NaGeCl3 in R3c by r²SCAN+rVV10 => density 2.62 g/cm³, energy above competing phases 31 meV/atom, cohesive energy 3.23 eV/atom
Ga3LiNi2 in P-3m1 by r2SCAN => density 7.54 g/cm³, energy above competing phases 44 meV/atom, cohesive energy 3.60 eV/atom, states at Fermi level 0.29 per eV per atom
PbSnTe2 in R-3m by r²SCAN+rVV10 => density 7.28 g/cm³, cohesive energy 3.25 eV/atom
GaNTh in Cmcm by r2SCAN => density 8.36 g/cm³, energy above competing phases -22 meV/atom, cohesive energy 5.81 eV/atom, states at Fermi level 0.24 per eV per atom
MgTeO4 in P2/c by r²SCAN+rVV10 => density 5.48 g/cm³, energy above competing phases -56 meV/atom, cohesive energy 4.46 eV/atom
Ag2Te2Tl in I4/mmm by r2SCAN => density 7.93 g/cm³, energy above competing phases 20 meV/atom, cohesive energy 2.64 eV/atom, states at Fermi level 0.43 per eV per atom
Pb3Rh3Sn4 in Im-3m by r2SCAN => density 10.55 g/cm³, cohesive energy 4.05 eV/atom, states at Fermi level 0.428 per eV per atom
ScRhO3 in R-3 by r²SCAN+rVV10 => density 5.89 g/cm³, energy above competing phases 75 meV/atom, cohesive energy 6.07 eV/atom
CaCu4Ga in P-6m2 by r2SCAN => density 6.58 g/cm³, energy above competing phases -1 meV/atom, cohesive energy 3.63 eV/atom, states at Fermi level 0.34 per eV per atom
In2Pt3Sr in P6/mmm by r2SCAN => density 11.93 g/cm³, energy above competing phases 24 meV/atom, cohesive energy 4.70 eV/atom, states at Fermi level 0.27 per eV per atom
GeH3K in Cm by r²SCAN+rVV10 => density 2.18 g/cm³, energy above competing phases 24 meV/atom, cohesive energy 2.57 eV/atom
Pd2Se6Te in R-3 by LDA => density 7.45 g/cm³, states at Fermi level 0.49 per eV per atom
SrPbAlNbO6 in F-43m by LDA => density 7.36 g/cm³
SrTl3 in P63/mmc by r2SCAN => density 9.60 g/cm³, energy above competing phases 18 meV/atom, cohesive energy 2.33 eV/atom, states at Fermi level 0.61 per eV per atom
B2O6Te in R-3 by r²SCAN+rVV10 => density 4.11 g/cm³, energy above competing phases 49 meV/atom, cohesive energy 5.41 eV/atom
BaCo2Ga6Al3 in P6/mmm by r2SCAN => density 6.04 g/cm³, energy above competing phases 24 meV/atom, cohesive energy 3.66 eV/atom, states at Fermi level 0.12 per eV per atom
PdSc2N2 in I4/mmm by r2SCAN => density 5.97 g/cm³, energy above competing phases 87 meV/atom, cohesive energy 6.00 eV/atom, states at Fermi level 0.07 per eV per atom
Li2MgSi in F-43m by r2SCAN => density 1.72 g/cm³, cohesive energy 2.65 eV/atom
Mo2B3 in P63/mmc by r2SCAN => density 7.27 g/cm³, cohesive energy 6.14 eV/atom, states at Fermi level 0.456 per eV per atom
HgNa in P4/mmm by r2SCAN => density 7.48 g/cm³, cohesive energy 1.02 eV/atom, states at Fermi level 0.398 per eV per atom
BeCFKO3 in P3 by r2SCAN => density 2.46 g/cm³, energy above competing phases -5 meV/atom, cohesive energy 5.46 eV/atom
Be2CaRh2 in I4/mmm by r2SCAN => density 5.90 g/cm³, cohesive energy 4.49 eV/atom, states at Fermi level 0.383 per eV per atom
P4Th3 in I-43d by r2SCAN => density 8.35 g/cm³, energy above competing phases -97 meV/atom, cohesive energy 6.11 eV/atom [experiment: density 8.56 g/cm³]
Au3CsS2 in P-3m1 by r2SCAN => density 7.25 g/cm³, cohesive energy 3.38 eV/atom
XeIBr in P21/c by r²SCAN+rVV10 => density 4.01 g/cm³, energy above competing phases 23 meV/atom, cohesive energy 1.06 eV/atom
HgPd3Th3 in R-3 by PBE => density 11.89 g/cm³, energy above competing phases 73 meV/atom, cohesive energy 4.94 eV/atom, states at Fermi level 0.99 per eV per atom
CsLaTe3Zn in Cmcm by r²SCAN+rVV10 => density 5.22 g/cm³, energy above competing phases -3 meV/atom, cohesive energy 3.72 eV/atom [experiment: density 5.248 g/cm³ (orthorhombic, 153 K, calculated from X-ray cell)]
AuI3K in C2/m by r²SCAN+rVV10 => density 5.31 g/cm³, energy above competing phases 10 meV/atom, cohesive energy 2.54 eV/atom
AlCu3Sn in P-6m2 by PBEsol => density 7.48 g/cm³, states at Fermi level 0.21 per eV per atom
Cs2HfI6 in P-3m1 by r2SCAN => density 4.87 g/cm³, energy above competing phases 22 meV/atom, cohesive energy 3.14 eV/atom
AlHO2 in Pmn21 by PBEsol => density 3.56 g/cm³ [experiment: density 3.533 g/cm³ (δ)]
PdPS in P2/c by r²SCAN+rVV10 => density 5.01 g/cm³, energy above competing phases 15 meV/atom, cohesive energy 4.18 eV/atom [experiment: PdPS (Pbcn): density 5.23 g/cm³ (single crystal, from lattice constants, X-ray diffraction)]